First-principles data

At the WC level, tetragonal In3 P1 Te2 [I4/mmm] (remark: doubtful: it includes the strain energy of another functional's geometry) shows a formation energy of -0.18 eV per atom.